Simulation summary

* AmAu4 intermetallic (I4/mmm, tetragonal): r2SCAN meta-GGA Fermi-level density of states g(E$_F$) in the presence of SOC 0.86 per eV per atom